DFT results

With HSE06+BSE, we obtain for TiCl2Br2 (space group P2/c, #13) a binding energy Eb of the lowest-energy direct exciton of 1.763 eV and an energy of the lowest optically active exciton of 2.434 eV.